compound	space group	functional	remark	heat of formation [eV atom⁻¹]
Sc5N4	R-3m, No. 166	SevenNet-l3i5 (machine-learned potential)	doubtful: it includes the strain energy of another functional's geometry	-1.75
KIrS2	P-3m1, No. 164	RPA@r2SCAN	-	-0.89
CaPdGeSi2	I4mm, No. 107	LDA	-	-0.58
Ta2Ti2Ir3Rh	Fmmm	r2SCAN	-	-0.72
BaPt2Zn4	I4/mmm	MACE-MPA-0 (machine-learned potential)	-	-0.36
ordered Mg0.5Cd0.5Te	Pmc2_1, No. 26	PET-OMat-S (machine-learned potential)	-	-0.67
La3Y2LuSb3As3	Cm, No. 8	MACE-MPA-0 (machine-learned potential)	-	-1.35
K2AlGaTe4	I-42m, No. 121	r2SCAN+D3(BJ)-ATM	-	-0.90
BaAg2Se2	P-3m1, No. 164	HSE06	-	-1.05
Hf2TaAlC4	Pmmm, No. 47	r2SCAN+SOC	-	-0.65
Ru3Co2Al5	P2/m	r2SCAN	-	-0.65
RbBC	P6_3/mmc, No. 194	WC	-	0.40
BaCaPd4Zn4	Cmmm, No. 65	SOGGA11	-	-0.50
TiTa2B4	Immm, No. 71	PBEsol	-	-0.97
InTaO4	Cmmm, No. 65	r2SCAN	-	-2.61
Sn2TaSe4Te2	P3m1, No. 156	LDA	doubtful: it includes the strain energy of another functional's geometry	-0.32
Mg4ZnS5	R3m	TM	doubtful: it includes the strain energy of another functional's geometry	-1.33
Pb4SSeTe2	Pm, No. 6	r2SCAN+rVV10	-	-0.55
HfZrInGa	P4mm	PBEsol	-	-0.43
Nb4B2SnO	P-6m2	LDA	-	-0.91
InNbO3	R3m, No. 160	r2SCAN+D3(BJ)	-	-2.18
Y3GaN	Pm-3m, No. 221	PBEsol	-	-1.08
cubic Cs2AgSbBr6	-	HSE06	-	-1.23
Mg4SnSiO8	F-43m	r2SCAN	-	-2.72